formula, system, theory, remark, per-cell infrared absorption intensity summed over x and y in the surface plane [km/mol]
(101)-oriented alpha-cristobalite SiO2 with 4.9 Q3 Si-OH surface sites per nm², "band of the bend of OH bonded to Si (mixed with the Si-O stretch of OH bonded to Si; the higher in wavenumber of 2 such; one mode per cell) at the reacting site after the step O-HfCl3* + HCOOH → O-HfCl2(O2CH)* + HCl (earlier: HfCl4 binds at O-H and loses Cl as HCl), 1.6 nm² cell", PBEsol, "not checked against measurements; another conformer than in r2SCAN+rVV10; the product may have lower forms; rough, from few k-points", 41